monoclinic WSi3O8 [C2/m] / PBE / formation energy per atom: -2.23 eV atom⁻¹
LaGe2TaO6 [P4/mmm] / PBE (remark: doubtful: it includes the strain energy of another functional's geometry) / formation energy per atom: -1.51 eV atom⁻¹
HfZr5N6 [P-6m2] / PW91 (remark: doubtful: it includes the strain energy of another functional's geometry) / formation energy per atom: -1.76 eV atom⁻¹
cubic ZrO2 / MS2 / formation energy per atom: -3.61 eV atom⁻¹ [measured: ZrO2 (monoclinic, P21/c): formation enthalpy = -1094.8 kJ/mol (298 K)]
orthorhombic SrGa2S4 [Cccm] / PET-OMat-S (machine-learned potential) / formation energy per atom: -1.17 eV atom⁻¹
rhombohedral NaGaF4 [R-3m] / PET-MAD-S 1.6 (machine-learned potential) / formation energy per atom: -2.83 eV atom⁻¹
monoclinic HfWNb2N4 [P2/m] / PET-OMat-S (machine-learned potential) / formation energy per atom: -0.88 eV atom⁻¹
rhombohedral Ba2LaTaO6 [R-3] / SevenNet-0 (machine-learned potential) / formation energy per atom: -3.14 eV atom⁻¹
rhombohedral HfSn3Te8 [R-3m] / PBEsol (remark: doubtful: it includes the strain energy of another functional's geometry) / formation energy per atom: -0.22 eV atom⁻¹
hexagonal SiIn [P6_3mc] / PBE / formation energy per atom: 0.47 eV atom⁻¹
hexagonal WMoSe2Te2 [P-6m2] / rVV10 / formation energy per atom: -0.29 eV atom⁻¹
3R-TaS2 / PBE+D3(BJ) / formation energy per atom: -1.17 eV atom⁻¹ [measured: TaS2 (phase not stated): formation enthalpy = -354 kJ/mol (298.15 K)]
hexagonal Ru2CO [P-6m2] / r2SCAN+rVV10 (remark: doubtful: it includes the strain energy of another functional's geometry) / formation energy per atom: 0.14 eV atom⁻¹
monoclinic Ti2ZrMoSi4 [Pm] / PBE / formation energy per atom: -0.64 eV atom⁻¹
Zn2NBr [P3m1] / PBE / formation energy per atom: -0.18 eV atom⁻¹
In3As2Sb [P3m1] / r2SCAN / formation energy per atom: -0.32 eV atom⁻¹